Simulation summary

rev-vdW-DF2//r2SCAN+rVV10 predicts that the ligand transfer O* + TiF4 → O-TiF3* + F*, which hands F to a top Hf atom (originally bonded to 5 O) on bare amorphous HfO2 surface (in-plane supercell area: 1.19 nm2) (remark: not checked against measurements; one patch of a glass that a learned potential made) has a reaction energy referenced to the separated reactants of -1.92 eV and a reaction energy relative to the separated reactants, at the most favorable site found of -3.04 eV.
PBEsol (partly with r2SCAN force constants) + T-matrix and Boltzmann transport predicts that Si-site Cd (Cd(Si)) in 4H-carborundum (4H polytype, Si(h) site, q = -2, no phonon-carrier scattering, defect concentration 1×10²⁰ cm⁻³) (remark: the same calculation in r2SCAN missed its lab check on dopants that give free carriers; from a small supercell, whose images affect the defect strongly) has a mode-averaged phonon scattering rate at 2 THz due solely to defect-induced mass disorder of 0.97 ns⁻¹, a mode-averaged phonon scattering rate at 3 THz due solely to defect-induced mass disorder of 7.7 ns⁻¹, a mode-averaged phonon scattering rate at 4 THz due solely to defect-induced mass disorder of 56 ns⁻¹, a mode-averaged phonon scattering rate at 6 THz due solely to defect-induced mass disorder of 270 ns⁻¹, a mode-averaged phonon scattering rate at 8 THz due solely to defect-induced mass disorder of 72 ns⁻¹ and a mode-averaged phonon scattering rate at 12 THz due solely to defect-induced mass disorder of 61 ns⁻¹.
r2SCAN predicts that an O atom (bonded to 1 In, 1 Ga and 2 Zn; 3.22 Å from the defect) at an O vacancy (charge 0; the missing O was bonded to 1 Ga and 2 Zn; nearest metals Ga at 1.5 Å, Zn at 1.7 Å, Zn at 1.7 Å, Zn at 3.4 Å and Zn at 3.4 Å) in amorphous oxide with a metal composition of In:Ga:Zn = 1:1:4 (remark: such values missed their lab check; a learned potential made the glass) has an oxygen-17 quadrupolar coupling C_Q of -2.39 MHz and a η (EFG) of 0.51.
r2SCAN ΔSCF on r2SCAN+rVV10 geometries gives a surface Mg atom (bonded to 5 O, and to Br of the adsorbate; 0.1 Å above the adsorbate-free surface's top heavy atom) beside reacted HBr (split into Br (on Mg) and H (on O)) on bare MgO (100) substrate (surface coverage 0.71 nm⁻²) (remark: its lab check passed, but had no case like this; other products may be lower) a ΔBE(Mg 2p3/2) vs. the substrate peak of 0.71 eV, an initial-state contribution to the substrate-referenced magnesium 2p3/2 binding-energy shift of 0.56 eV and a Mg 2p3/2 final-state shift vs. the substrate line of 0.15 eV.
HISS predicts that a Se vacancy with added 2 F near the interface of amorphous HfO2 on monolayer WSe2 (d = 1.6 Å from interface 1 into ML WSe2) (remark: one site in one model; not checked against measurements) has an energy required to remove 2 F as free atoms, with the charge staying at 0 of 9.17 eV, an energy required to remove 2 F as free atoms, with the charge staying at -1 of 9.29 eV, an energy required to remove 2 F as free atoms, with the charge staying at -2 of 9.31 eV, a binding energy (positive if bound) relative to 2 free F atoms (Fermi level at the VBM of monolayer WSe2) of 9.17 eV, a binding energy (positive if bound) relative to 2 free F atoms (Fermi level at mid-gap of monolayer WSe2) of 9.17 eV and a binding energy (positive if bound) relative to 2 free F atoms (Fermi level at the CBM of monolayer WSe2) of 9.31 eV.
ωB97M-V/SMD//B3LYP-D4 with 12 explicit outer waters and a learned potential's vibrations gives the aqueous conversion of [In(C2O4)3]³⁻ (octahedral, singlet, ligand bound by 6 carboxyl O) to [In(C2O4)3(H2O)]³⁻ (capped trigonal prismatic, singlet, ligand bound by 6 carboxyl O) (balanced by liquid water; ligand, in any protonation state: oxalate) (remark: not checked against measurements; unsure by about 10 kJ/mol) a standard Gibbs free energy change at 25 °C of 2.0 kJ/mol.
ωB97M-V//ωB97X-D3(BJ) predicts that gas-phase ligand exchange between MoF5 and Zn(C2H5)2 to form Mo(C2H5)F4 and Zn(C2H5)F (remark: not checked against measurements) has an enthalpy of reaction at 298 K of -50.9 kJ/mol, a reaction Gibbs free energy (T = 100 °C, p = 1 bar) of -50.5 kJ/mol, a reaction Gibbs free energy (T = 200 °C, p = 1 bar) of -51.0 kJ/mol, a reaction Gibbs free energy (T = 300 °C, p = 1 bar) of -51.6 kJ/mol and a reaction Gibbs free energy (T = 400 °C, p = 1 bar) of -52.3 kJ/mol.
HSE06 predicts that an Y vacancy (V(Y)) in C-type yttrium(III) oxide (charge +2, spin 3/2, on the Y site with 6 O at a mean 2.28 Å, about C2 symmetry, nucleus: Y with 6 O at 2.18 to 2.62 Å, 4.75 Å from the atom with the most spin, mean of 2 alike) (remark: the state is in doubt; the ground state is unsure) has a Voronoi atomic spin population ρ of -0.001 electrons and a d-orbital spin population in the atom's PAW sphere of -0.001 electrons.
r2SCAN ΔSCF gives an In atom (neighbours O at 2.19, 2.21, 2.21, 2.22 and 2.23 Å; H at 1.78 Å; nearest metal In at 3.11 Å; 1.78 Å from the defect) at an O vacancy holding one H (charge -1; as H on metal; the missing O was bonded to 3 In and 1 Ga; nearest metals Ga at 1.3 Å, In at 1.7 Å, In at 2.6 Å, In at 2.6 Å and In at 3.7 Å) in amorphous In-Ga oxide (In:Ga = 3:1) (remark: not checked against measurements; a learned potential made the glass; metals trap two of the electrons, and in HSE06 such forms are almost never as stable as charge +1; without the cell's charged background, about 0.2 eV higher per unit of positive charge) an In 3d core-level shift (CLS) from the mean In binding energy in the pristine film of -0.03 eV.
HSE06 gives Zn-site Sc (Sc(Zn)) in ZnInGaO4 (IGZO) in No. 160 a shortest Sc–O bond length, q = +1 of 2.00 Å and a displacement of Sc from the lattice site in charge state +1 of 0.07 Å.
PBE0-D3(BJ)//ωB97X-D3(BJ) predicts that the gas-phase dissociative ionization e⁻ + AuMe(NH3) → Au(NH3) + CH3⁺ + 2 e⁻ (remark: not checked against measurements) has a thermochemical threshold Eth(0 K) of 13.28 eV.
LC-ωPBE-D3(BJ)/SMD//B3LYP-D4 with no outer waters and a literature proton hydration energy gives the aqueous half-reaction [Cu(C3H2O4)(H2O)3] + e⁻ ⇌ [Cu(C3H2O4)(H2O)2]⁻ + H2O (ligand, in any protonation state: malonate) (remark: the same calculation in ωB97M-V/SMD missed its lab check; the method's mean absolute error on like measurements is 0.44 V) a standard reduction potential E° versus the standard hydrogen electrode of 0.04 V.
optB88-vdW//rev-vdW-DF2 predicts that HCN* dissociation into CH* and N* on the N-terminated ε-TaN(10-11) surface (remark: not checked against measurements) has a reaction energy for separately adsorbed reactants and products of -0.52 eV.
r2SCAN-D4//ωB97X-D3(BJ) predicts that the gas-phase dissociative electron attachment e⁻ + Nb(vinyl)F4 → NbF4⁻ + C2H3 (remark: not checked against measurements) has a thermochemical threshold Eth(0 K) of 1.39 eV.
rev-vdW-DF2 gives one Hf atom filling a single Si vacancy in the top atomic layer of the Si-terminated (111) facet of CoSi2 a height of Hf relative to the top atomic plane of the clean surface of 0.37 Å, a Hf displacement from the ideal lattice site of 0.37 Å, a Hf–Co NN distance of 2.44 Å, a Hf–Si NN distance of 2.84 Å, a Bader effective charge of Hf of 1.26 e and a greatest distance moved by a host atom of 0.02 Å.
r2SCAN gives Zn on Y's site in rhombohedral YOF in R-3m (remark: this charge state isn't settled) a Bader charge of the Zn atom in charge state +2 of 1.42 e and a Bader charge of the Zn atom in charge state -3 of 0.17 e.
r2SCAN gives ScCo2Si2 in I4/mmm (r2SCAN structure) a specific Sharvin conductance, (001) plane of 0.629 ×10¹⁵ S/m², a specific Sharvin conductance, (100) plane of 0.458 ×10¹⁵ S/m², a specific Sharvin conductance, (110) plane of 0.443 ×10¹⁵ S/m², a specific Sharvin conductance, (101) plane of 0.484 ×10¹⁵ S/m² and a specific Sharvin conductance, (111) plane of 0.468 ×10¹⁵ S/m².
HSE06 predicts that an O vacancy with added F near the interface of amorphous HfO2 on amorphous In3GaZn2O8 (2.0 Å into the amorphous HfO2 from interface 1) (remark: one site in one model) has a total spin moment in charge state +1 of 0.00 Bohr magnetons, a closest-neighbor bond length of the F atom, to Hf, charge state +1 of 2.326 Å and a partial charge of the fluorine atom from intrinsic atomic orbitals, charge state +1 of -0.56 e.
r2SCAN+rVV10 predicts that a short-circuited Au(111)/Hf0.5Zr0.5O2(001)/Au(111) capacitor with a polar Pca2_1 film (8-cation-plane slab with ordered cations, fcc Au epitaxially strained to the slab, atomically abrupt contacts, no domain walls, zero of polarization at cubic fluorite) (remark: not checked against measurements) has a second in-plane principal strain ε2 of the electrode lattice-matched to the film (tension positive) of 3.9 % and an electrode ε1 (higher principal value, matched to film, tensile +) of 4.1 %.
HSE06 predicts that B in an interstitial position (B(i)) in monoclinic zirconium oxide in No. 14 (remark: a lower state may be missing; the host's gap may be too narrow; this method missed its lab check) has a charge-state transition level (+3/+1) referenced to the VBM of 4.02 eV, a charge-state transition level (+3/+1) under the CBM of 1.25 eV, a charge-state transition level (+1/-1) referenced to the VBM of 4.80 eV and a charge-state transition level (+1/-1) under the CBM of 0.47 eV.
RPBE on r2SCAN+rVV10 geometries gives a single Ti adatom on suspended graphene with one C vacancy, biaxially stretched by 4% (remark: not checked against measurements; the saddle is unconfirmed; leaving the opening costs more) a ΔE‡ for passage through the sheet, relative to the landing site of 2.95 eV.
r2SCAN+rVV10//rev-vdW-DF2 predicts that adsorbed HfBr3 on Hf/N-terminated HfN(100) (remark: the same calculation in rev-vdW-DF2 missed its lab check on binding energies) has a Gibbs free energy change on adsorption (harmonic) at 200 °C and 10 Pa of -3.30 eV, a Gibbs free energy change on adsorption (harmonic) at 300 °C and 10 Pa of -3.01 eV and a Gibbs free energy change on adsorption (harmonic) at 400 °C and 10 Pa of -2.72 eV.
PBEsol gives C segregant at the N-terminated Ru(0001)/TiN(111) coincidence interface (1 solute per 1.01 nm², 16:13 surface unit cell match, twist angle 13.9°, TiN strain 0.3% and 0.3%) (remark: not checked against measurements; an idealized interface, with no sites tried inside the TiN) a solute binding energy at the most stable site relative to an interstitial site in bulk Ru, negative if bound of -0.40 eV.
r2SCAN+rVV10 predicts that the reaction Si-C + HF → Si-F + H-C of one molecule with one Si-C bond in non-crystalline SiOCN with 11 atom % H (represented by Si40O40N18C10H14) (at one 1.98 Å bond picked for a low transition state, with the attacked Si bonded to 2 O, 1 N and 1 C, and the leaving C to 2 H and 2 Si at angles of 97°, 109° and 140° to the bond, before the molecule comes) (remark: the glass is a bond-switching model) has a Bader charge on the attacked Si atom of 3.04 e and a Bader charge on the leaving C atom of -1.33 e.